DFT results

tetragonal NaAgSe (P4/nmm)
functional: PBE+D3(BJ)
remark: without LO-TO splitting
top optical phonon: 188 cm-1

hexagonal LiBaBi (P-6m2)
functional: PBE
remark: without LO-TO splitting
top optical phonon: 348 cm-1